Computed values

the aqueous deprotonation with ligand loss [VO(C$_6$H$_5$O$_2$)(OH)(H$_2$O)$_2$]⁺ → [VO(C$_6$H$_5$O$_2$)(OH)$_2$] + H$_2$O + H⁺ (ligand, in any protonation state: catecholate) was studied in r2SCAN-D4/SMD//B3LYP-D4 with 12 explicit outer waters (remark: the same calculation in ωB97M-V/SMD missed its lab check; the method's mean absolute error on like measurements is 2.6 log units), where its dissociation constant (pKa, 25 °C) equals 2.1. Within r2SCAN-D4/SMD//B3LYP-D4 with 12 explicit outer waters, the reaction C$_6$H$_6$NO$_2$⁺(aq) ⇌ C$_6$H$_5$NO$_2$(aq) + H⁺(aq) (ligand, in any protonation state: picolinate) (remark: the method's mean absolute error on like measurements is 2.0 log units) is found to have a dissociation constant (pKa, 25 °C) of 0.0. the formation of neutral [Cu(C$_3$H$_4$N$_2$)(OH)] from [Cu(C$_3$H$_4$N$_2$)(H$_2$O)$_3$]⁺ in aqueous solution with release of H⁺ and 2 H$_2$O (ligand, in any protonation state: pyrazole) was studied in PBE0-D3(BJ)/SMD//B3LYP-D4 with 12 explicit outer waters (remark: the same calculation in ωB97M-V/SMD missed its lab check; the method's mean absolute error on like measurements is 2.2 log units), where its dissociation constant (pKa, 25 °C) equals 8.5. the acid dissociation [MoOF(OH)$_2$(H$_2$O)$_2$] ⇌ [MoOF(OH)$_3$]⁻ + H$_2$O + H⁺ in aqueous solution was studied in PBE0-D3(BJ)/SMD//B3LYP-D4 with 12 explicit outer waters (remark: the same calculation in ωB97M-V/SMD missed its lab check; the method's mean absolute error on like measurements is 2.2 log units), where its dissociation constant (pKa, 25 °C) equals 5.2. [In(C$_2$H$_8$N$_2$)(H$_2$O)$_4$]³⁺(aq) ⇌ [In(C$_2$H$_8$N$_2$)(OH)(H$_2$O)$_3$]²⁺(aq) + H⁺(aq) (ligand, in any protonation state: ethylenediamine) was studied in DLPNO-CCSD(T)/CBS//B3LYP-D4 plus ωB97M-V/SMD solvation with no outer waters and a literature proton hydration energy (remark: the same calculation in ωB97M-V/SMD missed its lab check; the method's mean absolute error on like measurements is 4.4 log units), where its dissociation constant (pKa, 25 °C) equals 0.4. the aqueous equilibrium [Ru(C6H4O2)(H2O)4]⁺ ⇌ [Ru(C6H4O2)(OH)(H2O)3] + H⁺ (ligand, in any protonation state: catecholate) was studied in ωB97M-V/SMD//B3LYP-D4 with no outer waters and a literature proton hydration energy (remark: this method missed its lab check; the method's mean absolute error on like measurements is 4.1 log units), where its dissociation constant (pKa, 25 °C) equals 0.8 and its standard Gibbs free energy of reaction at 25 °C equals 4.6 kJ/mol. Within PBE0-D3(BJ)/SMD//B3LYP-D4 with no outer waters and a literature proton hydration energy, the acid dissociation [WOF$_3$(OH)(H$_2$O)] ⇌ [WO$_2$F$_3$(H$_2$O)]⁻ + H⁺ in water (remark: the same calculation in ωB97M-V/SMD missed its lab check; the method's mean absolute error on like measurements is 4.1 log units) is found to have a dissociation constant (pKa, 25 °C) of -2.6. the acid dissociation [Au(OH)(H$_2$O)] ⇌ [Au(OH)$_2$]⁻ + H⁺ in water was studied in ωB97M-V/C-PCM//B3LYP-D4 with no outer waters and a literature proton hydration energy (remark: the same calculation in ωB97M-V/SMD missed its lab check), where its dissociation constant (pKa, 25 °C) equals 6.9. Within ωB97M-V/C-PCM//B3LYP-D4 with no outer waters and a literature proton hydration energy, the dissociation of [MoF$_6$(OH)]⁻ into [MoOF$_6$]²⁻ and H⁺ in water (remark: the same calculation in ωB97M-V/SMD missed its lab check) is found to have a dissociation constant (pKa, 25 °C) of -14.5. the aqueous equilibrium C6H14NO4⁺ ⇌ C6H13NO4 + H⁺ (ligand, in any protonation state: bicinate) was studied in ωB97M-V/C-PCM//B3LYP-D4 with no outer waters and a literature proton hydration energy (remark: the same calculation in ωB97M-V/SMD missed its lab check), where its dissociation constant (pKa, 25 °C) equals -1.4. Within ωB97M-V/SMD//B3LYP-D4 with 12 explicit outer waters, the dissociation of [AsO$_2$(OH)$_2$]⁻ into [AsO$_3$(OH)]²⁻ and H⁺ in water (remark: this method missed its lab check; the method's mean absolute error on like measurements is 1.6 log units) is found to have a dissociation constant (pKa, 25 °C) of 8.0 and a standard Gibbs free energy of reaction at 25 °C of 45.6 kJ/mol. the acid dissociation [BF$_2$(OH)(H$_2$O)] ⇌ [BF$_2$(OH)$_2$]⁻ + H⁺ in water was studied in DLPNO-CCSD(T)/CBS//B3LYP-D4 plus ωB97M-V/SMD solvation with no outer waters and a literature proton hydration energy (remark: the same calculation in ωB97M-V/SMD missed its lab check; the method's mean absolute error on like measurements is 4.4 log units), where its dissociation constant (pKa, 25 °C) equals 0.1. Within LC-ωPBE-D3(BJ)/SMD//B3LYP-D4 with no outer waters and a literature proton hydration energy, the aqueous equilibrium [Co(C2O4)(H2O)4] ⇌ [Co(C2O4)(OH)(H2O)3]⁻ + H⁺ (ligand, in any protonation state: oxalate) (remark: the same calculation in ωB97M-V/SMD missed its lab check; the method's mean absolute error on like measurements is 4.1 log units) is found to have a dissociation constant (pKa, 25 °C) of 13.1. Within r2SCAN-D4/SMD//B3LYP-D4 with no outer waters and a literature proton hydration energy, the aqueous equilibrium C7H6O3 ⇌ C7H5O3⁻ + H⁺ (ligand, in any protonation state: salicylate) (remark: the same calculation in ωB97M-V/SMD missed its lab check; the method's mean absolute error on like measurements is 3.4 log units) is found to have a dissociation constant (pKa, 25 °C) of 4.3. Within PBE0-D3(BJ)/SMD//B3LYP-D4 with no outer waters and a literature proton hydration energy, the aqueous deprotonation with ligand loss [Te(OH)$_3$(H$_2$O)$_2$]⁺ → [TeO(OH)$_2$(H$_2$O)] + H$_2$O + H⁺ (remark: the same calculation in ωB97M-V/SMD missed its lab check; the method's mean absolute error on like measurements is 4.1 log units) is found to have a dissociation constant (pKa, 25 °C) of 2.1. Within r2SCAN-D4/SMD//B3LYP-D4 with no outer waters and a literature proton hydration energy, the aqueous deprotonation with ligand loss [Ga(C$_4$H$_4$O$_6$)(H$_2$O)$_4$]⁺ → [Ga(C$_4$H$_3$O$_6$)(H$_2$O)$_3$] + H$_2$O + H⁺ (ligand, in any protonation state: L-tartrate) (remark: the same calculation in ωB97M-V/SMD missed its lab check; the method's mean absolute error on like measurements is 4.0 log units) is found to have a dissociation constant (pKa, 25 °C) of 0.1. Within LC-ωPBE-D3(BJ)/SMD//B3LYP-D4 with no outer waters and a literature proton hydration energy, the aqueous equilibrium [SiF(OH)4]⁻ ⇌ [SiO2F(OH)]²⁻ + H2O + H⁺ (remark: the same calculation in ωB97M-V/SMD missed its lab check; the method's mean absolute error on like measurements is 4.1 log units) is found to have a dissociation constant (pKa, 25 °C) of 23.8. Within ωB97M-V/SMD//B3LYP-D4 with 12 explicit outer waters plus a DLPNO-CCSD(T) correction found without them, the aqueous equilibrium [Zn(NH3)3(H2O)3]²⁺ ⇌ [Zn(NH3)3(OH)]⁺ + 2 H2O + H⁺ (remark: the same calculation in ωB97M-V/SMD missed its lab check; the method's mean absolute error on like measurements is 1.9 log units) is found to have a dissociation constant (pKa, 25 °C) of 5.3. the aqueous deprotonation with ligand loss [Zn(NO$_3$)(H$_2$O)$_5$]⁺ → [Zn(NO$_3$)(OH)(H$_2$O)$_3$] + H$_2$O + H⁺ (ligand, in any protonation state: nitrate) was studied in ωB97M-V/C-PCM//B3LYP-D4 with no outer waters and a literature proton hydration energy (remark: the same calculation in ωB97M-V/SMD missed its lab check), where its dissociation constant (pKa, 25 °C) equals 6.1. [In(NH$_3$)$_3$(H$_2$O)$_3$]³⁺(aq) ⇌ [In(NH$_3$)$_3$(OH)(H$_2$O)$_2$]²⁺(aq) + H⁺(aq) was studied in ωB97M-V/SMD//B3LYP-D4 with 12 explicit outer waters (remark: this method missed its lab check; the method's mean absolute error on like measurements is 1.6 log units), where its dissociation constant (pKa, 25 °C) equals 3.5 and its standard Gibbs free energy of reaction at 25 °C equals 19.9 kJ/mol. Within LC-ωPBE-D3(BJ)/SMD//B3LYP-D4 with no outer waters and a literature proton hydration energy, the formation of neutral [V(OH)$_3$(H$_2$O)$_3$] and H⁺ from the [V(OH)$_2$(H$_2$O)$_4$]⁺ cation in water (remark: the same calculation in ωB97M-V/SMD missed its lab check; the method's mean absolute error on like measurements is 4.1 log units) is found to have a dissociation constant (pKa, 25 °C) of 9.6. the acid dissociation [VOF(OH)$_2$] ⇌ [VO$_2$F(OH)]⁻ + H⁺ in water was studied in LC-ωPBE-D3(BJ)/SMD//B3LYP-D4 with no outer waters and a literature proton hydration energy (remark: the same calculation in ωB97M-V/SMD missed its lab check; the method's mean absolute error on like measurements is 4.1 log units), where its dissociation constant (pKa, 25 °C) equals 0.8. the acid dissociation [NbO(OH)3(H2O)2] ⇌ [NbO(OH)4(H2O)]⁻ + H⁺ in water was studied in PBE0-D3(BJ)/SMD//B3LYP-D4 with no outer waters and a literature proton hydration energy (remark: the same calculation in ωB97M-V/SMD missed its lab check; the method's mean absolute error on like measurements is 4.1 log units), where its dissociation constant (pKa, 25 °C) equals 8.7. Within ωB97M-V/SMD//B3LYP-D4 with 12 explicit outer waters, the acid dissociation [Ti(C$_4$H$_4$O$_6$)(OH)$_2$(H$_2$O)$_2$] ⇌ [Ti(C$_4$H$_3$O$_6$)(OH)$_2$(H$_2$O)]⁻ + H$_2$O + H⁺ in aqueous solution (ligand, in any protonation state: L-tartrate) (remark: this method missed its lab check; the method's mean absolute error on like measurements is 1.6 log units) is found to have a dissociation constant (pKa, 25 °C) of 1.0 and a standard Gibbs free energy of reaction at 25 °C of 5.6 kJ/mol.